Simulation summary

| compound | system | theory | remark | log10 A (s⁻¹), reaction from the adsorbed state, 250 °C | log10 of the first-order rate constant for reaction of the adsorbed species, in s⁻¹, at 250 °C |
|---|---|---|---|---|---|
| bare Cu(111) | reaction HfCl4 → HfCl3* + Cl* at a full inhibitor layer of diethyl disulfide (bound by Et2S2 → 2 C2H5S*; 2.7 per nm²), 1.48 nm² cell, gas at 10 Pa | transition-state theory on r2SCAN+rVV10 | not checked against measurements; an unconfirmed saddle; the inhibitors move aside, over an unknown barrier; with estimated vibrations | 13.1 | 5.1 |
| clean TiN(100) surface | reaction Co(CO)3(NO) → Co(CO)2(NO)* + CO*, 1.16 nm² surface unit cell, gas-phase pressure of 10 Pa | transition-state theory on r2SCAN+rVV10 | this method missed its lab check on sticking probabilities; from a constrained structure, not a true saddle; its electronic state is in doubt; the adsorbed molecule has a nearly broken bond; with estimated vibrations | 14.0 | 4.8 |
| clean Ru(0001) surface | reaction [C6H17N2Si]* + Ru(acac)2(CO)2 → [C6H17N2Si]Ru(acac)2(CO)* + CO (Ru(acac)2(CO)2 = bis(acetylacetonato)dicarbonylruthenium) at a full inhibitor layer of bis(dimethylamino)dimethylsilane (bound by SiMe2(NMe2)2 → SiC6H17N2* + ½ H2; 1.9 per nm²), 1.57 nm² surface unit cell, gas-phase pressure of 10 Pa | transition-state theory on r2SCAN+rVV10 | not checked against measurements; from a constrained structure, not a true saddle; with estimated vibrations | 11.4 | -7.1 |
| wurtzite CoO(0001) with 5.7 bridging OH per nm² (a model of cobalt's native oxide) | reaction O-[C3H9Si]* + Ru(EtCp)2 → O-Ru(EtCp)* + [C3H9Si]EtCp (Ru(EtCp)2 = bis(ethylcyclopentadienyl)ruthenium) at a full inhibitor layer of (dimethylamino)trimethylsilane (bound by SiMe3(NMe2) + H* → SiC3H9* + C2H7N; 2.8 per nm²), less one molecule per cell,, 1.40 nm² cell, gas at 10 Pa | transition-state theory on r2SCAN+rVV10 | not checked against measurements; a higher saddle may lie on the way; from a constrained structure, not a true saddle; with estimated vibrations | 12.6 | -27.2 |